Calculated properties

According to HSE06, V2Rh2In in I4/mmm (on the lattice of Ta2Rh2In) has a density of states within about 0.2 eV of the Fermi energy of 0.557 states/eV per atom.
According to HSE06+D3, face-centered cubic Rn has an a of 6.757 Å, a ρ of 4.780 g/cm3 and a mean NN distance of 4.778 Å.